Computed values

(101)-oriented anatase-phase TiO2 with HCl adsorbed on its previously bare surface at an areal density of 3.4 nm⁻², in-plane supercell area: 1.16 nm2 by r²SCAN+rVV10 → pre-modification mean Bader charge of surface O that becomes bonded to 1 added H -1.04 e, post-modification mean Bader charge of surface O bound to 1 added H -1.23 e, mean O–Ti back-bond length before modification, for back bonds that stay intact, surface O bonded to 1 of the added H 1.829 Å, avg. O-Ti back bond length, modified surface, intact bonds, surface O with 1 added H 1.987 Å
dissociation of aqueous [Hg(OH)2(H2O)] into H⁺ and [Hg(OH)3]⁻ by r²SCAN-D4/SMD//B3LYP-D4 with 12 explicit outer waters (remark: the same calculation in ωB97M-V/SMD missed its lab check; the method's mean absolute error on like measurements is 2.6 log units) → acidity constant pK_a at 25 °C 11.0
the transition state in the aqueous cleavage of the Si-H bond of Si(GeH3)(SiH3)2-H (a cluster model of SiGe) by HF2⁻, 3 further explicit waters, etchant at 1 mol/L, direct path with no adduct; at this point: Si-F forms, Si-H breaks and H transfer by B3LYP-D4/C-PCM → Si-H bond distance (bond to the leaving group) 2.399 Å, magnitude of the imaginary wavenumber 937 cm⁻¹, length of the forming Si–F bond 1.700 Å, angle between the incoming and leaving groups at the reaction center 173 deg
polar orthorhombic ZrO2 with Ti substituting for 6.25% of the cations, uniform switching with polar-spacer interchange, (111) film, ε_biax = +3%, one quasirandom Zr30Ti2O64 cell by LDA (remark: not checked against measurements; the polar phase is strongly distorted) → energy of the switched state relative to the initial state, with the dopant sites unchanged 0.0 meV per formula unit, c-axis spontaneous polarization, half the polarization change on switching 41.7 μC cm⁻²
amorphous Ga-Zn mixed oxide with a molar Ga-to-Zn ratio of 1:5, H atom (neighbours Ga at 1.59 Å (which has 3 O), Zn at 1.82 Å (3 O); nearest O at 2.62 and 2.88 Å) at an O vacancy holding two H (charge +1; as two H on metals; the missing O was bonded to 2 Ga and 1 Zn; nearest metals Ga at 1.7 Å, Zn at 1.8 Å, Ga at 2.9 Å, Zn at 3.5 Å and Zn at 3.5 Å) by r²SCAN (remark: a learned potential made the glass; this form is never the stable one in HSE06) → ¹H isotropic hyperfine coupling constant 45.1 MHz, ¹H A-tensor principal value (smallest by absolute value) 42.3 MHz, intermediate-magnitude principal value of the ¹H hyperfine tensor 43.8 MHz, largest-magnitude eigenvalue of the ¹H hyperfine matrix 49.3 MHz
the gas-phase addition MoO2I2 + HI → MoO(OH)I3 by ωB97M-V//ωB97X-D3(BJ) (remark: not checked against measurements) → 298 K reaction enthalpy 7.5 kJ/mol, Gibbs free energy of reaction at 100 °C and 1 bar 59.5 kJ/mol, Gibbs free energy of reaction at 200 °C and 1 bar 73.9 kJ/mol, Gibbs free energy of reaction at 300 °C and 1 bar 88.1 kJ/mol, Gibbs free energy of reaction at 400 °C and 1 bar 102.3 kJ/mol
gas-phase dissociative electron attachment e⁻ + n-C3F7 → CF3CF2CF⁻ + F, parent molecule: heptafluoropropyl radical by ωB97M-V//ωB97X-D3(BJ) (remark: not checked against measurements) → 0 K thermochemical threshold energy 2.72 eV
zinc-blende SiGe, B_Ge–Vac_Si center, an ordered alloy, charge 0, spin 1/2, about Cs symmetry, nucleus: B with 3 Si at 2.03 Å, part of the defect, 4.38 Å from the atom with the most spin by DD-PBE0 on HSE06 geometries → isotropic ¹¹B hyperfine coupling constant 0.15 MHz, axial part b of the boron-11 hyperfine tensor (where A∥ = a + 2b) 0.66 MHz, boron-11 quadrupole coupling constant (QCC) 3.56 MHz, spin-up minus spin-down electron count in the atom's Voronoi cell 0.003 electrons
a shorted capacitor of tetragonal (P42/nmc) Hf0.5Zr0.5O2 (100) between Mo(110) electrodes, 8 cation planes thick, ordered alloy, clamped to the polar phase's lattice, pseudocubic indices, fourfold axis in the plane along the polar phase's long axis, bcc Mo strained to fit the film, abrupt single-domain model by RPBE on r²SCAN+rVV10 geometries (remark: not checked against measurements) → absolute value of the out-of-plane field Ez in the film 0.1 MV/cm
the gas-phase reaction Ru(CH2CHCHCH2)(PhEt) → Ru(CH2CHCHCH2) + PhEt, PhEt: ethylbenzene by a collision-limit estimate on PBE0-D3(BJ) with Lindemann falloff (remark: not checked against measurements) → log k upper limit (base 10, k in s⁻¹) at 300 °C and 100 Pa N2 -7.5
a shorted capacitor of wurtzite Al0.67Sc0.33N (0001) between Ti-ended TiN(111) electrodes, 8 cation planes thick, ordered alloy with zigzag chains of the rarer cation, at +2% biaxial strain, rock-salt TiN strained to fit the film, abrupt single-domain model, at the interface that the polarization points toward by r²SCAN+rVV10 (remark: not checked against measurements) → d_int (last cation plane of the film to first plane of the electrode) 2.57 Å, electrode rumpling (first atomic layer) 0.23 Å, Q_Bader/A of the electrode's nearer half 0.43 e/nm², average Bader charge per N atom in the film's outermost N layer -2.24 e, maximum height of the film's N atoms above its outermost cation plane -0.47 Å
MoO2(C2H4)Br adsorbed on Mo(110) by rev-vdW-DF2 → shortest bond from adsorbate Mo to surface Mo 2.50 Å, minimum adsorbate–surface Br–Mo distance 2.83 Å, minimum adsorbate–surface C–Mo distance 2.21 Å, minimum adsorbate–surface H–Mo distance 2.04 Å, minimum adsorbate–surface O–Mo distance 2.09 Å, internal Mo-Br bond length of the adsorbate 2.66 Å
diamond cubic silicon, Re_Si, minimum-energy configuration at every charge state by DD-r²SCAN → acceptor level (0/-) above Ev 0.42 eV, rate of change with pressure of ET − EV for the (0/-1) level -8 meV/GPa, ∂(E_CBM − ε(0/-1))/∂P -9 meV/GPa; vs observed: Si (Fd-3m): defect level below the conduction band = 0.07 eV (single crystal, for Re, acceptor, DLTS)
reduced-density amorphous InGaZnO4 (ρ = 5.53 g cm⁻³), In atom (bonded to 6 O; 3.98 Å from the defect) at an O vacancy holding one H (charge -1; as H on metal; the missing O was bonded to 4 In; nearest metals In at 1.9 Å, In at 2.0 Å, In at 2.5 Å, In at 2.7 Å and Ga at 3.6 Å) by LAK on r²SCAN geometries (remark: such values missed their lab check, which had only other elements; a learned potential made the glass; metals trap two of the electrons, and in HSE06 such forms are almost never as stable as charge +1; includes a lasting rearrangement of the glass) → ¹¹⁵In NMR quadrupolar coupling parameter C_Q 173 MHz
gas-phase reaction MoCl4(OH) → MoCl4 + OH by PBE0-D3(BJ) → R(Mo-O_LG) in the reactant, LG = leaving group 1.846 Å, sum of Wiberg-Mayer bond orders to the leaving ligand 1.06, relaxed stretching force constant of the bond being broken 344 N/m, Q_Bader(L), L = leaving ligand, reactant geometry -0.42 e, De to unrelaxed fragments 363 kJ/mol
β-Si3N4(0001) with 6.0 OH/nm² and 6.0 NH/nm², reaction N-H* + Mo(NMe2)4 → N-Mo(NMe2)3* + HNMe2 (Mo(NMe2)4 = tetrakis(dimethylamido)molybdenum), cell footprint 1.50 nm², gas pressure set to 10 Pa by transition-state theory on HSE06-D3(BJ)//r²SCAN+rVV10 (remark: r2SCAN+rVV10 missed its lab check on sticking probabilities; a higher saddle may lie on the way; an unconfirmed saddle; its electronic state is in doubt; the slab has a lower form; with estimated vibrations) → log10(k/s⁻¹) from the adsorbed state at 250 °C -2.8
gaseous (di-sec-butylamino)silane (SiH3(NsBu2)), N atom (bonded to 2 C and Si), isolated molecule by r²SCAN on r²SCAN+rVV10 geometries → initial-state Bader charge of N (no core hole) -1.54 e, q_Bader(N) with the core hole (hole charge included) -1.34 e
amorphous phase of In-Ga-Zn-O with 4:1:1 cation stoichiometry, O atom (bonded to 4 In at 2.06 to 2.47 Å), quenched, defect-free, sample ID 1 by r²SCAN (remark: such values missed their lab check; a learned potential made the glass) → ¹⁷O C_Q 3.56 MHz, ηQ 0.55
wurtzite-type AlN with yttrium substituted on 8.33% of the cation sites, (0001) thin film under +2% biaxial strain, one quasirandom Al44Y4N48 supercell by r²SCAN (remark: the same calculation in r2SCAN+rVV10 missed its lab check) → electromechanical coupling factor kt² 13.4 %
SF4(ads) on clean Ru(0001), undissociated, 0.99 molecules/nm² by r²SCAN+rVV10 (remark: this method missed its lab check; at best metastable, as a reacted form is lower in r2SCAN+rVV10) → electronic adsorption energy ΔE_ads, exothermic negative -1.68 eV
bare TiN(100), reaction Hacac → C5H7O2* + H* (by C-H scission, with the H going to the surface's N; Hacac = acetylacetone (enol)), 1.16 nm² cell, gas at 10 Pa by transition-state theory on r²SCAN+rVV10 (remark: this method missed its lab check on sticking probabilities; with estimated vibrations) → base-10 logarithm of the Arrhenius A factor for reaction from the adsorbed precursor state in s⁻¹ at 250 °C 14.4, log10(k/s⁻¹) from the adsorbed state at 250 °C 0.9
interstitial H near the Si3N4/Al0.25Ga0.75N interfaces on both polar faces, 5.8 Å from interface 2 toward the Al0.25Ga0.75N bulk, N-polar Al0.25Ga0.75N(000-1) in contact with Si3N4, +1 charge state bonded to 1 N, -1 charge state bonded to 3 Al by HISS (remark: one site in one model; a metastable level in HSE06; the H stays a proton, with its electrons on the stack's own atoms; its depth differs with its charge; the same calculation in HSE06 missed its lab check) → Fermi level position above the Al0.25Ga0.75N VBM where the stable charge state changes between 0 and -1 2.29 eV
titanium beryllide (TiBe12) (I4/mmm, no. 139), r2SCAN lattice parameters and atomic positions by LAK → mean Fermi velocity vF 6.90 ×10⁵ m/s
amorphous phase of In-Ga-Zn-O with 2:1:3 cation stoichiometry, O atom (neighbours Zn at 1.96 Å (which has 4 O), In at 2.06 Å (5 O), In at 2.20 Å (6 O), In at 2.23 Å (4 O); 2.74 Å from the defect) at an O vacancy (charge +1; the missing O was bonded to 2 In and 2 Zn; nearest metals Zn at 2.0 Å, In at 2.0 Å, In at 2.4 Å, Zn at 2.8 Å and In at 3.4 Å) by r²SCAN (remark: not checked against measurements; a learned potential made the glass; it may ionize in a larger cell; this form is never the stable one in HSE06) → ¹⁷O isotropic hyperfine coupling constant -52.1 MHz, smallest-magnitude principal component of the oxygen-17 hyperfine interaction -42.1 MHz, intermediate-magnitude ¹⁷O A-tensor principal component -42.4 MHz, ¹⁷O hyperfine principal value (largest in magnitude) -71.9 MHz